First-principles data

## La2CuAu3Ge4 in P-4m2
r2SCAN results
average Bader volume of La: 22.2 Å3
average Bader volume of Cu: 15.5 Å3
average Bader volume of Au: 23.8 Å3
average Bader volume of Ge: 18.3 Å3

## SrThP2O8 in C2
r2SCAN results
average Bader volume of Sr: 17.3 Å3
average Bader volume of Th: 17.3 Å3
average Bader volume of P: 2.8 Å3
average Bader volume of O: 15.6 Å3

## francium nickel cobalt fluoride FrNiCoF6 in Imma
r2SCAN+U results
average Bader volume of Fr: 39.7 Å3
average Bader volume of Ni: 8.6 Å3
average Bader volume of Co: 7.2 Å3
average Bader volume of F: 13.7 Å3

## tantalum rhodium silicide Ta2RhSi2 in C2/m
r2SCAN results
average Bader volume of Ta: 14.7 Å3
average Bader volume of Rh: 17.5 Å3
average Bader volume of Si: 13.8 Å3